formula & symmetry & system & theory & remark & result \\
\hline
Ir & Fm-3m & pair of off-center substitutional O atoms on Ir sites, 108 atoms in the defect-free supercell & DFT (r2SCAN) & the two sharing one site, which wasn't tried, may be lower & d(O–O) in the lowest-energy structure found 2.29 Å \\
amorphous In-Ga-Zn oxide (In:Ga:Zn = 2:3:1) & - & O atom (bonded to 2 In and 1 Ga; 3.78 Å from the defect) at interstitial H (charge -1; as a hydroxyl; nearest metals Ga at 2.5 Å, Ga at 2.7 Å, In at 2.8 Å, In at 3.0 Å and Ga at 3.2 Å) & LAK on r2SCAN geometries & such values missed their lab check; a learned potential made the glass; it may ionize in a larger cell; metals trap two of the electrons, and in HSE06 such forms are almost never as stable as charge +1 & ¹⁷O quadrupolar coupling constant C_Q 5.02 MHz \\
*Ti(NH)F + *H → *Ti(NH) + *HF on the mixed N/Ti-terminated TiN(100) surface & - & - & RPBE//rev-vdW-DF2 & freeing the products takes more than this barrier; a reactant or product has no intact minimum & activation energy Ea (reference: reactants adsorbed separately) 2.19 eV \\
YF3(010) & - & ligand transfer F* + SiCl2(CH3)2 → Cl* + SiFCl(CH3)2, which hands Cl to a top Y atom (originally bonded to 8 F), 1.66 nm² cell & transition-state theory on ωB97M-V//r2SCAN+rVV10 & r2SCAN+rVV10 missed its lab check on barriers; a higher saddle may lie on the way; the saddle covers only a later part of the step & log10 r (r in s⁻¹ per free site) from the gas phase at 1 Torr, 150 °C 0.2; log10 r (r in s⁻¹ per free site) from the gas phase at 1 Torr, 250 °C 0.3; log10 r (r in s⁻¹ per free site) from the gas phase at 1 Torr, 350 °C 0.4; log10 of the rate constant (s⁻¹) from the adsorbed state at 150 °C 5.3; log10 of the rate constant (s⁻¹) from the adsorbed state at 250 °C 6.6; log10 of the rate constant (s⁻¹) from the adsorbed state at 350 °C 7.5 \\
the gas-phase ligand exchange Cu(acac)2 + AlH(CH3)2 → CuH(acac) + Al(acac)(CH3)2 & - & acac: acetylacetonate & transition-state theory with Eckart tunneling on ωB97M-V//ωB97X-D3(BJ) & not checked against measurements; in ωB97M-V at 300 °C it's limited by collisions, so only an upper bound; overstated, as the saddle lies below the reactants & log10 k at 100 °C (high-pressure limit, k in cm³ molecule⁻¹ s⁻¹) -9.5; log10 k at 200 °C (high-pressure limit, k in cm³ molecule⁻¹ s⁻¹) -9.4; log10 k at 300 °C (high-pressure limit, k in cm³ molecule⁻¹ s⁻¹) -9.4; log10 k at 400 °C (high-pressure limit, k in cm³ molecule⁻¹ s⁻¹) -9.4 \\
gas-phase dissociative ionization e⁻ + GaCl2(dmae) → GaCl(dmae)⁺ + Cl + 2 e⁻ & - & dmae: 2-dimethylaminoethoxo & ωB97M-V//ωB97X-D3(BJ) & not checked against measurements & thermochemical reaction threshold ΔE(0 K) 10.65 eV \\
P42/nmc tetragonal Hf0.5Zr0.5O2 containing 12.5% cerium on the metal sites & - & σ = 0, single SQS configuration, Hf14Zr14Ce4O64 & r2SCAN+rVV10 & - & average Bader charge of Ce 2.41 e; average Bader charge of Hf 2.74 e; average Bader charge of Zr 2.70 e; average Bader charge of O -1.34 e \\
initially unpassivated tungsten (110) surface with oxygen adsorbed to an areal density of 21.2 atoms/nm² & - & reaction O(g) → O(surface), 0.85 nm² slab cell & RPBE//r2SCAN+rVV10 & r2SCAN+rVV10 missed its lab check; a rebuilt layer, which a real surface needn't reach; this coverage is unstable against its neighbours, or a lower structure was missed & mean ΔE_rxn from zero up to this coverage -5.90 eV \\
aqueous cleavage of the Si-O bond of Si(OH)2-O in the ring Si(OH)2O(Si(OH)2O)2 (a cluster model of strained SiO2) by HF2⁻ & - & 3 additional explicit waters, etchant concentration 1 mol/L, associative mechanism, alternative to the lowest-energy path located & LC-ωPBE-D3(BJ)/SMD//B3LYP-D4 & this method missed its lab check; a structure keeps a stray imaginary mode & activation free energy at 25 °C (largest rise from the reactants or any earlier minimum) 52.9 kJ mol⁻¹ \\
GaN(10-10), with one OH on each top Ga and one H on each top N & - & etch step *Ga + *NH + HCl(g) + H2O(g) → *Ga-Cl + *NH-H + H2O(g) (HCl splitting its H-Cl bond over Ga and NH, with H2O as the proton's relay), 0.99 nm² cell & r2SCAN+rVV10 & - & highest occupied level of the slab relative to the vacuum level before reaction -6.52 eV; E_LUMO − E_vac of the slab before reaction -3.64 eV; change Δp in the outward component of the cell's electric dipole moment from the starting surface to the activated complex -0.21 e Å \\
ordered Hf0.5Zr0.5O2 & P21 & carbon interstitial, alloy with an ordered atomic arrangement & r2SCAN with HSE06 band edges & a lower state may be missing; a charge may not be stable; the host's gap may be too narrow & double donor level (2+/+) above Ev 3.17 eV; double donor level (2+/+) below Ec 2.53 eV; donor level (+/0) above Ev 3.26 eV; donor level (+/0) below Ec 2.45 eV; acceptor level (0/-) above Ev 3.39 eV; acceptor level (0/-) below Ec 2.31 eV \\
amorphous InGaZnO4 quenched at 3 K/ps & - & O atom (bonded to 2 In and 1 Ga at 1.85 to 2.13 Å), defect-free, melt-quenched sample 8 & DFT (r2SCAN) & such values missed their lab check; a learned potential made the glass & ¹⁷O quadrupolar coupling constant C_Q 3.18 MHz; electric field gradient asymmetry parameter 0.37 \\
clean RuAl(110) surface & - & F atom (bonded to Al and Ru of the surface) of reacted CF (split into C (on Al and Ru) and F (on Al and Ru)), adsorption density 1.00 nm⁻² & r2SCAN on r2SCAN+rVV10 geometries & other products may be lower & Bader atomic charge q(F) in the electronic ground state -0.83 e; Bader charge of F with the core hole (hole charge included) -0.10 e; Bader electron gain ΔN of the adsorbate in response to core ionization (overestimates the transferred charge) 0.34 \\
interstitial of O within the atomic layer of free-standing single-layer BiOCl & - & - & r2SCAN+rVV10 & the same atoms are lower as another defect; one charge is never the lowest in HSE06 (negative U); such values missed their lab check & double donor level (2+/+) above Ev 0.06 eV; double donor level (2+/+) below Ec 3.13 eV; absolute (+2/+1) transition level (vacuum level = 0) -7.65 eV; donor level (+/0) above Ev 0.31 eV; donor level (+/0) below Ec 2.88 eV; absolute (+1/0) transition level (vacuum level = 0) -7.40 eV \\
neutral Ne atom interacting with a neutral Sb atom in vacuum & - & head-on approach along the lowest potential curve found, at the stated c.m. energy & scalar-relativistic LDA & not checked against measurements & closest-approach distance at 1 eV 2.208 Å; closest-approach distance at 3 eV 1.829 Å; closest-approach distance at 10 eV 1.484 Å; closest-approach distance at 30 eV 1.229 Å; closest-approach distance at 100 eV 0.972 Å; closest-approach distance at 300 eV 0.729 Å \\
MgO & Fm-3m & B on O's site, charge +3, B relaxed off the site, like an interstitial beside a vacancy, no free-carrier scattering, 1e20 defects/cm³ & HSE06 (partly with r2SCAN force constants) + T-matrix and Boltzmann transport & the same calculation in r2SCAN missed its lab check on dopants that give free carriers; the defect's scattering is probably a little low & mean defect-induced phonon scattering rate at 2 THz 9.4 ns⁻¹; mean defect-induced phonon scattering rate at 3 THz 47 ns⁻¹; mean defect-induced phonon scattering rate at 4 THz 140 ns⁻¹; mean defect-induced phonon scattering rate at 6 THz 250 ns⁻¹; mean defect-induced phonon scattering rate at 8 THz 230 ns⁻¹; mean defect-induced phonon scattering rate at 12 THz 270 ns⁻¹ \\